Calculated properties

With DFT-HSE06, we obtain for Re on Ti's site in rutile TiO2 in P42/mnm (remark: spin-orbit coupling matters here, and is left out; a charge may not be stable; less sure for a partly filled d or f shell; the host's gap is unsure) a charge-state transition level (0/1+) referenced to the VBM of 2.38 eV and a charge-state transition level (0/1+) under the CBM of 1.04 eV.
With G₀W₀@r²SCAN + r²SCAN relaxation energies, we obtain for a Ce_{Zn} center in ordered Mg0.5Zn0.5O in Pmc21 (atomically ordered alloy) (remark: less sure for a partly filled d or f shell; an unsure finite-size correction; the host's gap may be too narrow; a doubtful quasiparticle; not converged with the cell's size; not checked against measurements) a charge-state transition level (1+/2+) referenced to the VBM of 2.07 eV.
With HISS, we obtain for the (Sn_{Ga}–H_{i}) defect complex in wurtzite GaN (μ_tot(q = +1) = 1 μB, μ_tot(q = 0) = 0 μB, q = +1 in a metastable atomic configuration) (remark: one charge is never the lowest (negative U); this method missed its lab check) a charge-state transition level (0/1+) referenced to the VBM of 1.47 eV and a charge-state transition level (0/1+) under the CBM of 2.58 eV.
With DD-r²SCAN, we obtain for the (W_{In}–O_{i}) defect complex in InGaZnO4 in P2/m (cation-ordered structure, In site coordinated by 6 O, average distance 2.19 Å, total magnetic moment 1 μB for q = +2 and 0 μB for q = +1, metastable configuration for q = +1) (remark: one charge is never the lowest (negative U)) a charge-state transition level (1+/2+) referenced to the VBM of 1.78 eV and a charge-state transition level (1+/2+) under the CBM of 2.31 eV.
With DFT-r2SCAN, we obtain for a Ti_{B} center in BN in F-43m (total spin moment of 0 μB in the +1 charge state and 1 μB in the 0 charge state) (remark: this method missed its lab check) a charge-state transition level (0/1+) referenced to the VBM of 2.91 eV and a charge-state transition level (0/1+) under the CBM of 2.08 eV.
With DD-RSH-CAM, we obtain for a Na_{Sn} center in rutile SnO2 (remark: the host's gap may be too wide) a charge-state transition level (1-/0) referenced to the VBM of 2.27 eV and a charge-state transition level (1-/0) under the CBM of 1.87 eV.
With DD-r²SCAN, we obtain for the (Al_{Si}–Cu_{i}) defect complex in low quartz (SiO2) (ground-state structure at each charge state q) (remark: not checked against measurements) a charge-state transition level (0/1+) referenced to the VBM of 4.79 eV, a pressure coefficient of the (+1/0) charge transition level with respect to the valence band edge of 41 meV/GPa and a rate of change with pressure of EC − ET for the (+1/0) level of 88 meV/GPa.
Calculations on the (Ge_{Si}–H_{i}) defect complex in 4H-SiC (k configuration on the Si sublattice, M(q = 0) = 1 μ_B, M(q = -1) = 0 μ_B) with DFT-r2SCAN (remark: one charge is never the lowest (negative U); the pair isn't bound at some charges; this method missed its lab check) yield a charge-state transition level (1-/0) referenced to the VBM of 0.83 eV and a charge-state transition level (1-/0) under the CBM of 1.77 eV.